Calculations on the (100) surface of Mn2Fe2Co (C2/m) (11.5 Å film) with WC (remark: doubtful: it includes the strain energy of another functional's geometry) yield a surface energy σ of 3.3 J/m2.
Experiment gives Si0.5Ge0.5 (alloy, amorphous) an optical gap of 1.45 eV (film, hydrogenated a-Si,Ge:H, about 50 at.% Ge, glow discharge, Tauc plot). Calculations on zinc-blende SiGe (F-43m) with r2SCAN meta-GGA yield a computed band gap of 0.8 eV.
Calculations on Ga4InSc3N8 (P1, No. 1) with PET-MAD-S 1.6 (machine-learned potential) yield an E_form of -1.0 eV atom⁻¹.
Calculations on CoCuGe2 (Pmn21) with DFT (PBEsol) yield a lattice parameter a of 3.476 Å, a unit-cell parameter b of 5.337 Å and a c lattice constant of 5.808 Å.